a single Au adatom on Co(0001) under 1.5% of biaxial tension was studied in RPBE, where its nearest-neighbor Co distance at the lowest-energy site equals 2.60 Å, its Δz from the clean surface's topmost atom, at the most stable binding site equals 2.14 Å, its Bader charge at the lowest-energy site equals -0.35 e, its magnitude of the Hirshfeld atomic spin population N↑ − N↓ of the adatom at the minimum-energy site equals 0.11 μ_B and its hcp-hollow energy minus fcc-hollow energy equals -0.033 eV.